Crystal	Symmetry	System	Method	Remark	Result
trigonal Mg6SeS5	P31m, No. 157	-	DFT (PBEsol)	-	longitudinal wave velocity of the polycrystalline aggregate 5.862 km s⁻¹; transverse wave speed c_T in a polycrystalline solid 2.731 km s⁻¹; θ_D from elastic constants 321.6 K
NiHfSi	-	(110) slab, approximately 10 Å thick, indexed in the ordered unit cell, with V on the outermost Hf sites	DFT (PBE)	-	maximum spin magnetic moment on a single atom 1.569 μ_B
trigonal VS2	P-3m1, No. 164	2D sheet, 1 layer thick	DFT (PBE)	-	vacuum work function 5.42 eV
monoclinic Mo3TaS6Se2	Pm, No. 6	-	PBE+D3(BJ)	doubtful: the average over energy may be far from the value at the Fermi level itself, and can even change the other way	N(E) within ~0.4 eV of E_F 0.256 states/eV per atom
monoclinic ordered In0.5Ga0.5Sb	C2, No. 5	-	DFT (PBEsol)	-	G_H 24.03 GPa; Young's modulus E in the Hill approximation 61.51 GPa; Poisson's ratio from the Hill-averaged bulk and shear moduli 0.280; empirically predicted hardness H_V 3.629 GPa
orthorhombic ordered Sr2Mg0.5Zn0.5N2 (100)	Cmmm, No. 65	5.4 Å slab	PET-MAD-S 1.6+D3(BJ) (machine-learned potential)	-	specific surface energy 0.66 J m⁻²
cubic Cd2Zr	Fd-3m, No. 227	-	DFT (PBE)	-	length of lattice vector a 8.002 Å
Cs2ZrI6	Fm-3m	(111) surface, 13.3 Å film	DFT (PBE)	-	electron affinity χ 3.63 eV
face-centered cubic Ir (001)	-	9.6 Å slab	WC	-	N(E) within ~0.2 eV of E_F 1.004 states/eV per atom
bixbyite In2O3	-	neutral vacant In site (site 1 of 2), supercell of 40 atoms, under oxygen-rich conditions	DFT (PBE)	doubtful	formation energy E_f 4.58 eV
hexagonal ordered Sr0.5Ca0.5Mg2 (10-10)	P63mc, No. 186	11.0 Å slab	DFT (PBEsol)	-	vacuum work function 2.96 eV
tetragonal TiPbO3	-	N-on-O substitution (1-fold site), x_N = 16.7%	PBE+U	doubtful: the moment doesn't fit the electron count, so bands are partly filled on this k-mesh	net magnetic moment of the simulation cell (spin only) 0.691 μ_B; maximum spin magnetic moment on a single atom 0.488 μ_B
triclinic SeS5	P1, No. 1	-	PBE+D3(BJ)	-	calculated bandgap energy 1.58 eV
monoclinic WNbS4	Cm, No. 8	2D sheet, 1 layer thick	DFT-LDA	doubtful: it includes the strain energy of another functional's geometry	formation energy -1.08 eV atom⁻¹
tetragonal TaTiC2 (110)	P4/mmm, No. 123	6.6 Å slab	r2SCAN meta-GGA	-	specific surface energy 1.68 J m⁻²
tetragonal ordered Hf0.5Zr0.5SiO4	I-4m2, No. 119	neutral vacant O site (site 1 of 2), supercell size: 36 atoms, reference: pure elements	DFT (PBEsol)	doubtful: it includes the strain energy of another functional's geometry	formation energy E_f 5.88 eV